Calculated properties

(1 0 3)-oriented orthorhombic Sc3PS2 surface (space group Immm, No. 71); r²SCAN; non-dissociative NH3 adsorption energy with the r2SCAN functional -0.88 eV